[ωB97X-D3(BJ)] gaseous Ni(allyl)⁻, triplet, anion of: (allyl)nickel: net Hirshfeld charge on the Ni atom = -0.41 e, Hirshfeld partial charge on the allyl moiety = -0.59 e, Hirshfeld ρs(Ni) = 1.77, Hirshfeld spin population on the allyl ligand = 0.23
[ωB97X-D3(BJ)] gaseous NiHI, name: hydridoiodonickel: net Hirshfeld charge on the Ni atom = 0.34 e, net Hirshfeld charge on the H atom = -0.12 e, net Hirshfeld charge on the I atom = -0.23 e, Hirshfeld ρs(Ni) = 1.78, Hirshfeld ρs(H) = 0.09, Hirshfeld ρs(I) = 0.13
[ωB97X-D3(BJ)] gaseous Ni(CO)(PF3)⁺, doublet, cation of: carbonyl(trifluorophosphine)nickel: net Hirshfeld charge on the Ni atom = 0.35 e, CO ligand charge (Hirshfeld) = 0.27 e, sum of Hirshfeld atomic charges over the PF₃ ligand = 0.38 e, Hirshfeld ρs(Ni) = 0.98, unpaired spin population on the carbon monoxide ligand from Hirshfeld analysis = 0.01, Hirshfeld spin population on the trifluorophosphine ligand = 0.01
[ωB97X-D3(BJ)] gaseous Ni(CO)2(PF3)⁻, doublet, anion of: dicarbonyl(trifluorophosphine)nickel: net Hirshfeld charge on the Ni atom = -0.26 e, Hirshfeld charge on each CO ligand = -0.24 e, sum of Hirshfeld atomic charges over the PF₃ ligand = -0.26 e, Hirshfeld ρs(Ni) = 0.16, Hirshfeld-integrated spin density on each CO fragment = 0.29, Hirshfeld spin population on the trifluorophosphine ligand = 0.25
[ωB97X-D3(BJ)] gaseous Ni(CO)3(NH3), name: amminetricarbonylnickel: net Hirshfeld charge on the Ni atom = -0.07 e, Hirshfeld charge on each CO ligand = -0.06 e, net Hirshfeld charge on coordinated NH₃ = 0.24 e
[ωB97X-D3(BJ)] gaseous Ni(dmap)2, name: bis(1-dimethylamino-2-propoxo)nickel: net Hirshfeld charge on the Ni atom = 0.16 e, Hirshfeld charge on each 1-dimethylamino-2-propoxo ligand = -0.08 e
[ωB97X-D3(BJ)] gaseous NiCp2, name: bis(cyclopentadienyl)nickel: net Hirshfeld charge on the Ni atom = 0.23 e, Hirshfeld partial charge on each cyclopentadienyl group = -0.11 e, Hirshfeld ρs(Ni) = 1.34, Hirshfeld spin population on each cyclopentadienyl ligand = 0.33
[ωB97X-D3(BJ)] gaseous NiFCl, name: chlorofluoronickel: net Hirshfeld charge on the Ni atom = 0.49 e, net Hirshfeld charge on the F atom = -0.29 e, net Hirshfeld charge on the Cl atom = -0.20 e, Hirshfeld ρs(Ni) = 1.67, Hirshfeld ρs(F) = 0.16, Hirshfeld ρs(Cl) = 0.18
[ωB97X-D3(BJ)] gaseous NiCl⁻, triplet, anion of: nickel monochloride (remark: a ground state's spin is unsure): net Hirshfeld charge on the Ni atom = -0.48 e, net Hirshfeld charge on the Cl atom = -0.52 e, Hirshfeld ρs(Ni) = 1.93, Hirshfeld ρs(Cl) = 0.07
[ωB97X-D3(BJ)] gaseous NiCp2⁻, doublet, rearranged, anion of: bis(cyclopentadienyl)nickel: net Hirshfeld charge on the Ni atom = 0.13 e, Hirshfeld ρs(Ni) = 0.89
[ωB97X-D3(BJ)] gaseous Ni(CO)2(NMe3), name: dicarbonyl(trimethylamine)nickel: net Hirshfeld charge on the Ni atom = -0.06 e, Hirshfeld charge on each CO ligand = -0.09 e, Hirshfeld charge on the trimethylamine ligand = 0.24 e
[ωB97X-D3(BJ)] gaseous Ni(CO)(PF3), name: carbonyl(trifluorophosphine)nickel: net Hirshfeld charge on the Ni atom = -0.03 e, CO ligand charge (Hirshfeld) = -0.01 e, sum of Hirshfeld atomic charges over the PF₃ ligand = 0.05 e
[ωB97X-D3(BJ)] gaseous NiF⁺, triplet, cation of: nickel monofluoride: net Hirshfeld charge on the Ni atom = 1.14 e, net Hirshfeld charge on the F atom = -0.14 e, Hirshfeld ρs(Ni) = 1.70, Hirshfeld ρs(F) = 0.30
[ωB97X-D3(BJ)] gaseous Ni(NMe2), name: (dimethylamido)nickel: net Hirshfeld charge on the Ni atom = 0.21 e, Hirshfeld partial charge of the N(CH3)2 ligand = -0.21 e, Hirshfeld ρs(Ni) = 0.82, dimethylamido ligand spin population from Hirshfeld analysis = 0.18
[ωB97X-D3(BJ)] gaseous NiF3, name: nickel trifluoride: net Hirshfeld charge on the Ni atom = 0.72 e, minimum Hirshfeld charge on a single F atom = -0.25 e, highest Hirshfeld charge on any F atom = -0.23 e, Hirshfeld ρs(Ni) = 2.15, lowest Hirshfeld spin population among the fluorine atoms = 0.28, max. Hirshfeld spin on any one F atom = 0.29
[ωB97X-D3(BJ)] gaseous Ni(CO)2(thf), name: dicarbonyl(tetrahydrofuran)nickel: net Hirshfeld charge on the Ni atom = -0.05 e, Hirshfeld charge on each CO ligand = -0.09 e, Hirshfeld charge on the tetrahydrofuran ligand = 0.23 e
[ωB97X-D3(BJ)] gaseous Ni(CO)2(SMe2)⁺, doublet, cation of: dicarbonyl(dimethyl sulfide)nickel: net Hirshfeld charge on the Ni atom = 0.17 e, least positive net Hirshfeld charge on one coordinated CO = 0.19 e, most positive Hirshfeld charge on a single CO ligand = 0.21 e, Hirshfeld charge on the dimethyl sulfide ligand = 0.43 e, Hirshfeld ρs(Ni) = 0.90, Hirshfeld spin population per carbonyl ligand (minimum value) = 0.02
[ωB97X-D3(BJ)] gaseous Ni(CO)2(py)⁺, doublet, cation of: dicarbonyl(pyridine)nickel: net Hirshfeld charge on the Ni atom = 0.21 e, least positive net Hirshfeld charge on one coordinated CO = 0.19 e, most positive Hirshfeld charge on a single CO ligand = 0.20 e, Hirshfeld charge on the pyridine ligand = 0.40 e, Hirshfeld ρs(Ni) = 0.91, Hirshfeld spin population per carbonyl ligand (minimum value) = 0.02
[ωB97X-D3(BJ)] gaseous Ni(NH2)⁻, triplet, anion of: amidonickel (remark: a ground state's spin is unsure): net Hirshfeld charge on the Ni atom = -0.59 e, Hirshfeld fragment charge of the amide (NH2) ligand = -0.41 e, Hirshfeld ρs(Ni) = 1.88, Hirshfeld spin population of the amido group = 0.12
[ωB97X-D3(BJ)] gaseous NiCl2(NHMe2), name: dichloro(dimethylamine)nickel: net Hirshfeld charge on the Ni atom = 0.33 e, net charge on each Cl atom from Hirshfeld population analysis = -0.31 e, Hirshfeld charge on the dimethylamine ligand = 0.30 e, Hirshfeld ρs(Ni) = 1.67, unpaired spin population on each chlorine from Hirshfeld analysis = 0.11, Hirshfeld spin population on the dimethylamine ligand = 0.1
[ωB97X-D3(BJ)] gaseous Ni(MeCp)(allyl)⁺, doublet, rearranged, cation of: (allyl)(methylcyclopentadienyl)nickel: net Hirshfeld charge on the Ni atom = 0.30 e, Hirshfeld ρs(Ni) = 0.93
[ωB97X-D3(BJ)] gaseous Ni(CO)2(SMe2), name: dicarbonyl(dimethyl sulfide)nickel: net Hirshfeld charge on the Ni atom = -0.10 e, Hirshfeld charge on each CO ligand = -0.06 e, Hirshfeld charge on the dimethyl sulfide ligand = 0.22 e
[ωB97X-D3(BJ)] gaseous Ni(NMe2)⁺, triplet, cation of: (dimethylamido)nickel: net Hirshfeld charge on the Ni atom = 0.63 e, Hirshfeld partial charge of the N(CH3)2 ligand = 0.37 e, Hirshfeld ρs(Ni) = 1.11, dimethylamido ligand spin population from Hirshfeld analysis = 0.89
[ωB97X-D3(BJ)] gaseous NiCl2, name: nickel dichloride: net Hirshfeld charge on the Ni atom = 0.41 e, net charge on each Cl atom from Hirshfeld population analysis = -0.20 e, Hirshfeld ρs(Ni) = 1.64, unpaired spin population on each chlorine from Hirshfeld analysis = 0.18